DFT results

## ZrTi4N2 [R-3m]
DFT-PBEsol results
density of states within about 0.4 eV of the Fermi energy: 0.900 states/eV per atom

## cubic cobalt aluminum silicide (Co2AlSi) [Fm-3m, cubic], arsenic replacing silicon, 1 out of 8
DFT-r2SCAN results
density of states within about 0.4 eV of the Fermi energy: 0.256 states/eV per atom
electron spin polarization in an energy window around EF: 51.33 %
cell spin magnetic moment: 10.92 Bohr magnetons
largest local magnetic moment (spin contribution): 0.808 Bohr magnetons

## monoclinic ordered GeSb2S1.5Te2.5 [Cm, monoclinic], phosphorus replacing sulfur (site 1 of 3), 1 out of 9
rVV10 results
substitutional energy: 1.1 eV

## AuIn2 [Fm-3m], Ga substituting for In, 1 in 16
r2SCAN+SOC results
remark: doubtful
density of states within about 0.4 eV of the Fermi energy: 0.295 states/eV per atom

## L12-ordered AgCu3
DFT-HSE06 results
calculated energy gap: 0.0 eV

## triclinic ordered PbCd3Se2.5Te1.5 [P1, triclinic], neutral selenium on the lead site (next to 4 Se and 1 Te), supercell size: 32 atoms, reference: pure elements
GAM results
remark: doubtful: it includes the strain energy of another functional's geometry
defect formation energy: 1.1 eV

## monoclinic indium gallium aluminum antimonide (In3Ga3AlSb7) [Cm, monoclinic], neutral indium on the gallium site (site 2 of 3), 42-atom supercell
r2SCANh results
calculated maximum gap around the Fermi energy: 0.429 eV
calculated HOMO-LUMO gap: 0.429 eV

## monoclinic strontium calcium ruthenium oxide (Sr2CaRuO6) [P2_1/c, monoclinic], iridium replacing ruthenium, 1 out of 4
DFT-r2SCAN results
substitutional energy: 0.5 eV

## tetragonal ordered Ba0.75Ca0.25 (110) [P4/mmm, tetragonal], 6.8 Å thin film
DFT-r2SCAN results
specific surface energy: 0.3 J m-2

## rhombohedral Cd2Zn4S5Se [R3m, rhombohedral]
DFT-r2SCAN results
unit-cell edge length a: 3.931 Å
cell length c: 58.90 Å

## trigonal Mo3SnS5Se3 [P3m1, trigonal], neutral sulfur-site vacancy (site 4 of 5), supercell size: 36 atoms, reference: pure elements
r2SCAN+rVV10 results
remark: doubtful: the cells may differ in a second way, such as a distortion that only some of them made, so their differences needn't come from the stated change
defect formation energy: -0.7 eV

## titanium nickel arsenide (Ti6NiAs2), (10-10) thin film, thickness ≈ 12 Å, indices referred to the ordered cell, Zr substituted for the outermost Ti
DFT-HSE06 results
density of states within about 0.2 eV of the Fermi energy: 0.455 states/eV per atom
electron spin polarization in an energy window around EF: 8.42 %
largest local magnetic moment (spin contribution): 0.444 Bohr magnetons

## tetragonal niobium cobalt gallium antimonide (Nb2Co2GaSb) [I-42d, tetragonal], (110) surface plane, 8.2 Å thin film
HLE16 results
workfunction: 4.5 eV

## La2CoGe2 [C2/m]
DFT-PBEsol results
E_f: -0.7 eV per atom

## orthorhombic ordered WSi1.5Ge0.5 (010) [Amm2, orthorhombic], 4.6 Å thin film
DFT-PBEsol results
remark: doubtful
density of states within about 0.2 eV of the Fermi energy: 0.844 states/eV per atom

## hexagonal NaBC [P-6m2, hexagonal]
DFT-PBEsol results
calculated energy gap: 0.4 eV

## TiAl3-type Pd3In [I4/mmm], Re substituting for In, 1 in 8
r2SCAN+SOC results
substitutional energy: 3.0 eV

## tetragonal Rh-Co compound Rh4Co [I4/m, tetragonal]
DFT-r2SCAN results
net magnetic moment μ: 0.7 Bohr magnetons per atom

## monoclinic PdNb2Te4Se2 [Cm, monoclinic]
r2SCAN+rVV10 results
calculated density: 6.931 g/cm³
mean nearest-neighbor separation: 2.618 Å
unit-cell edge length a: 13.55 Å
b-axis lattice constant: 3.493 Å
cell length c: 10.88 Å
interaxial angle β in the conventional cell: 116.6 deg

## rhombohedral ordered Mg0.5Zn0.5Se0.5Te0.5 [R3m, rhombohedral], neutral selenium on the tellurium site, 28-atom supercell
PBEsol0 results
calculated maximum gap around the Fermi energy: 2.249 eV
calculated HOMO-LUMO gap: 2.249 eV

## tetragonal Ca-Mg-Ag compound CaMg2Ag4 [I4/mmm, tetragonal]
r2SCAN+D4 results
calculated energy gap: 0.0 eV

## orthorhombic copper zinc oxide (Cu2ZnO3) [Pmmn, orthorhombic], (100) surface plane, 7.8 Å thin film
MACE-MPA-0 (machine-learned potential) results
specific surface energy: 0.8 J m-2

## Heusler TiCo2Al [Fm-3m]
PBEsol+DMFT results
largest lasting magnetic moment of any d shell in the paramagnetic regime: 0.361 Bohr magnetons
highest instantaneous on-site magnetic moment of the d electrons: 1.582 Bohr magnetons

## triclinic lanthanum tungsten oxide (La2W2O9) [P-1, triclinic], phosphorus replacing oxygen (site 7 of 9), 1 out of 18
DFT-HSE06 results
calculated maximum gap around the Fermi energy: 2.149 eV
calculated HOMO-LUMO gap: 2.149 eV
cell spin magnetic moment: 1 Bohr magnetons
largest local magnetic moment (spin contribution): 0.446 Bohr magnetons

## cubic Li-Hf-Pt-Al compound LiHfPtAl [F-43m, cubic], neutral lithium-site vacancy, supercell size: 32 atoms, reference: pure elements
DFT-HSE06 results
remark: doubtful: it includes the strain energy of another functional's geometry
defect formation energy: 1.1 eV

## cubic Nb-Ni-Cu-Al compound NbNiCuAl [F-43m, cubic], neutral aluminum on the niobium site, supercell size: 32 atoms, reference: pure elements
DFT-r2SCAN results
defect formation energy: -0.7 eV

## monoclinic lead tin sulfide (Pb3SnS4) [P2_1/m, monoclinic], (010) surface plane, 6.2 Å thin film
SCAN+rVV10 results
remark: doubtful: it includes the strain energy of another functional's geometry
specific surface energy: 0.5 J m-2

## orthorhombic yttrium bismuth telluride (Y4BiTe3) [Cmmm, orthorhombic]
optB88-vdW results
density of states within about 0.4 eV of the Fermi energy: 0.529 states/eV per atom

## cubic titanium indium nitride (Ti6In2N) [Fm-3m, cubic]
PBEsol+DMFT results
largest lasting magnetic moment of any d shell in the paramagnetic regime: 0.320 Bohr magnetons
highest instantaneous on-site magnetic moment of the d electrons: 1.659 Bohr magnetons
quasiparticle mass enhancement 1/Z: 1.371

## monoclinic VH4O2Cl2 [C2/m, monoclinic]
LDA+U results
remark: not the ground state
net magnetic moment μ: 0.3 Bohr magnetons per atom

## orthorhombic Mn-Pt-Zn compound MnPt2Zn8 (001) [Immm, orthorhombic], 10.5 Å thin film
r2SCAN+rVV10 results
remark: not the ground state
workfunction: 4.5 eV

## V3Mo2Rh [P4/mmm], (110) surface, 8.6 Å film
SG4 results
remark: doubtful: it includes the strain energy of another functional's geometry
specific surface energy: 2.9 J m-2